Simulation summary

vanadium antimonate (VSbO4) (space group I4_1md, #109), (100) facet, O-terminated, with VSbO2 beneath, from the bulk band edges by DFT-r2SCAN -> E_vac − E_VBM 5.4 eV